| compound | space group | method | remark | formation energy per atom [eV atom⁻¹] |
|---|---|---|---|---|
| Ga4P2AsSb | Pmm2 | SCAN | - | -0.31 |
| ordered In0.5Ga0.5Se | P21/m | HSE | - | -0.53 |
| InZn | Fd-3m | r²SCAN | - | 0.22 |
| Rb3WS4 | I-43m | r²SCAN | - | -1.14 |
| LiYAuTl | F-43m | MS-B86bl | - | -0.61 |
| Pb3MgSnS5 | R3m | GGA-PBEsol | - | -0.69 |
| InGa5Sb6 | P31m | DFT-LDA | doubtful: it includes the strain energy of another functional's geometry | -0.12 |
| Pb4CoCuAg2N2 | I4/mmm | SevenNet-l3i5 (machine-learned potential) | - | 0.30 |
| IrAgSn4 | P4/mmm | MS-B86bl | - | -0.15 |
| ordered Ba0.75Ca0.25S | Cmmm | r2SCAN+D3(BJ)+SOC | - | -2.48 |
| Mg5OSe4 | Immm | GGA-PBEsol | - | -1.38 |
| Ti2TaPd3Ge3 | Amm2 | BEEF-vdW | - | -0.51 |